Calculated properties

B for Ge in plane 3 (site 3, with 2 Ge and 2 Si as neighbours) at a contact of amorphous Ti0.50(Si,Ge)0.50 on Si0.5Ge0.5, sample 1 | r2SCAN (our DFT code, unrelaxed) | ΔE_seg (bulk reference): -0.32 eV | change in electron barrier height (ΔΦB,n): 0.645 eV
oxygen chemisorbed on a one-atom-thick rhodium overlayer on the (111) face of platinum at +7 percent strain | r2SCAN (VASP, four layers) | oxygen adsorption energy (θ = 1/4 ML): -2.84 eV | energy of adsorption of additional oxygen from 1/4 up to 1/2 monolayer coverage: -2.27 eV | differential O adsorption energy from 1/2 to 1 ML: -1.90 eV
oxygen on a monolayer of Re on Pt(111) at -3% strain | RPA (VASP) | differential O adsorption energy from 1/2 to 1 ML: -2.85 eV
Ir Σ19(331) GB with O substituting for Ir at the open site | LDA (CP2K, on a learned potential's structure) | grain boundary specific resistivity: 0.852 fΩ m²
reaction in which BF inserts into the bond between FH2Si and OH | ωB97M-V (PySCF) | insertion activation energy ΔE‡: 21.24 kJ/mol
As for Ge in the film (site 1, with 1 Ti and 4 Ge as neighbours) at a contact of amorphous Ti0.33(Si,Ge)0.67 on Si0.5Ge0.5, sample 2 | r²SCAN | volume expansion caused by the dopant: 0.0308 Å^3 | energy remaining after the dopant is removed: -0.00070 eV | magnitude of the volume change remaining once the dopant is removed: 0.034 Å^3
Σ3(111) grain boundary in Cu with substitutional O at the tight site (6-fold supercell) | r2SCAN (CP2K, on a learned potential's structure, mesh ang: 28, transmission mesh ang: 130) | grain boundary specific resistivity: 0.546 fΩ m²
N hopping along Si⁴⁺-O-Si⁴⁺ in amorphous SiO2, model A (across 40: Si-O-Si 154°) | HSE | formation energy with respect to the atom in crystalline silicon: 3.43 eV | reaction energy of the hop: -0.01 eV | migration barrier Em: 0.11 eV
In substituting for Si in plane 4 (site 1, 4 Si neighbors) at the a-Ti0.33Si0.67/Si interface, sample 2 | r²SCAN | volume expansion caused by the dopant: 4.65 Å^3 | energy remaining after the dopant is removed: 0.00014 eV | magnitude of the volume change remaining once the dopant is removed: 0.47 Å^3
Si0.5Ge0.5/amorphous Ti0.33(Si,Ge)0.67 interface (sample 4) with In in place of Si at site 1 of layer 2 (neighboring atoms: 1 Ge and 3 Si) | r2SCAN (our DFT code, on VASP's structure, cells: 2, spin orbit: False) | ΔE_seg (bulk reference): -1.03 eV | change in electron barrier height (ΔΦB,n): 0.219 eV
In-for-Si substitution in layer 1 of a-Co0.50Si0.50/Si interface sample 1 (site 2, NN: 3 Co + 4 Si) | r2SCAN (VASP, unrelaxed) | ΔE_seg (bulk reference): -0.36 eV | change in electron barrier height (ΔΦB,n): -0.01 eV
Se_Si impurity at film site 8 in wide sample 9 of the Si/a-Ti0.50Si0.50 interface (local coordination 5 Ti + 3 Si) | r²SCAN | volume expansion caused by the dopant: 10.1 Å^3 | energy remaining after the dopant is removed: 0.32 eV | magnitude of the volume change remaining once the dopant is removed: 3.3 Å^3
O-covered Pt monolayer on Pt/Pd(111) | r2SCAN (VASP, free layers: 2, k points: 12, layers: 4) | oxygen adsorption energy (θ = 1/4 ML): -1.17 eV
P for Ge in the film (site 6, with 5 Ti and 2 Si as neighbours) at a contact of amorphous Ti0.50(Si,Ge)0.50 on Si0.5Ge0.5, sample 6 | r²SCAN | volume expansion caused by the dopant: -0.659 Å^3 | energy remaining after the dopant is removed: 0.0016 eV | magnitude of the volume change remaining once the dopant is removed: 0.14 Å^3
oxygen on a monolayer of Ru on Rh(111) at +0.7% strain | the mean of r2SCAN and BEEF-vdW | oxygen adsorption energy (θ = 1/4 ML): -2.91 eV | energy of adsorption of additional oxygen from 1/4 up to 1/2 monolayer coverage: -2.39 eV | differential O adsorption energy from 1/2 to 1 ML: -1.80 eV | work function shift at 1/4 ML coverage: 0.20 eV | ν⊥(O) at 1/4 ML: 486 cm⁻¹ | energy cost of switching the first and second atomic layers with O on the surface: 0.11 eV/atom
Σ3(111) GB in Mo with a vacancy at its large-volume site | r2SCAN (our DFT code, on a learned potential's structure, lead ang: 32, mesh ang: 28, transmission mesh ang: 130) | grain boundary specific resistivity: 0.759 fΩ m²
insertion of SiH2 into the Cl3Si–Cl bond | CCSD(T) at the basis limit | insertion activation energy ΔE‡: 1.43 kJ/mol | ΔE_rxn: -220.13 kJ/mol
sample 1 of the contact of amorphous Ti0.33(Si,Ge)0.67 on Si0.5Ge0.5 with Ge replaced by C at plane 2, site 3 (1 Ge and 3 Si neighbours) | r2SCAN (our DFT code, unrelaxed) | ΔE_seg (bulk reference): 0.06 eV | change in electron barrier height (ΔΦB,n): 0.012 eV
Al hopping along Si⁰-Si³⁺-O at a Si(110)/SiO2 interface, model A (entry 34: Si-Si 2.42 Å, Si-O-Si 143°) | HSE | migration barrier Em: 1.77 eV
Ge moving along the O-Si⁴⁺-O linkage at the boundary of SiO2 with (110)-oriented silicon (structure D, around site 8, 127° and 136° Si-O-Si bridges) | r2SCAN (CP2K, relaxed, arrangements: 3) | formation energy with respect to the atom in crystalline silicon: 4.16 eV
Σ11(113) GB in copper with a monovacancy at the compressed site in a 2-fold simulation cell | r²SCAN | segregation energy per defect: -0.0341 eV | grain boundary energy (GBE): 1.22 J/m² | excess volume ΔV/A: 0.579 Å | grain boundary specific resistivity: 0.216 fΩ m²
B hopping along Si⁰-Si³⁺-S(for O) at a Si(110)/SiO2 interface, model F (entry 1: Si-Si 2.39 Å, Si-O-Si 120°) at -3.0% strain with charge +1 | HSE (remark: the structure didn't stay intact) | reaction energy of the hop: -0.160 eV
H hopping along Si⁰-Si¹⁺-O at a thick Si(001)/SiO2 interface, model H (entry 29: Si-Si 2.36 Å, Si-O-Si 145°) with charge +1 | r2SCAN (CP2K, relaxed, arrangements: 3) | energy of formation relative to the atom in the silicon crystal and an identically charged host: -1.14 eV
Si0.5Ge0.5/amorphous Ti0.50(Si,Ge)0.50 interface (sample 3) with Ga in place of Si at site 1 of layer 3 (neighboring atoms: 2 Ge and 2 Si) | r2SCAN (our DFT code, on VASP's structure) | ΔE_seg (bulk reference): -0.36 eV | change in electron barrier height (ΔΦB,n): 0.257 eV
B substituting for Si in plane 4 (site 1, 4 Si neighbors) at the a-Ti0.50Si0.50/Si interface, sample 1 | r²SCAN | volume expansion caused by the dopant: -12.5 Å^3 | energy remaining after the dopant is removed: 0.00048 eV | magnitude of the volume change remaining once the dopant is removed: 0.0080 Å^3
chemisorbed oxygen on Zr(0001) dosed at 400 K with 30 L of O2 | the mean of r2SCAN and BEEF-vdW (remark: a bulk oxide is more stable) | adsorption energy E_ads of the final O adatoms: -4.82 eV | average adsorption energy per O atom: -5.74 eV
Si hopping along O-Si⁴⁺-O at a Si(110)/SiO2 interface, model A (around 1: Si-O-Si 125° and 138°) at +3.2% strain | HSE | formation energy with respect to the atom in crystalline silicon: 3.65 eV
the insertion of AlH into H3C-SiH2CH3 | CCSD(T) (PySCF, basis: cc-pV(T+d)Z) | insertion activation energy ΔE‡: 132.77 kJ/mol
O/Nb(110) (ε = -2%) | the mean of r2SCAN and BEEF-vdW | oxygen adsorption energy (θ = 1/4 ML): -4.65 eV | energy of adsorption of additional oxygen from 1/4 up to 1/2 monolayer coverage: -4.45 eV | work function shift at 1/4 ML coverage: -0.02 eV | ν⊥(O) at 1/4 ML: 473 cm⁻¹ | energy cost of switching the first and second atomic layers with O on the surface: 0.00 eV/atom
wide sample 3 of the Si0.5Ge0.5/amorphous Ti0.50(Si,Ge)0.50 junction with Ge replaced by S at site 7 of atomic plane 1 (neighbour shell of 3 Ti, 2 Ge and 1 Si) | r2SCAN (our DFT code, on VASP's structure) | ΔE_seg (bulk reference): -2.37 eV | change in electron barrier height (ΔΦB,n): -0.067 eV
chemisorbed oxygen on Lu(0001) | the mean of r2SCAN and BEEF-vdW (remark: may be unconverged) | work function shift at 1/4 ML coverage: 0.12 eV
reaction in which AlCl inserts into the bond between H3Si and NH2 | MP2 (Psi4) | insertion activation energy ΔE‡: 62.38 kJ/mol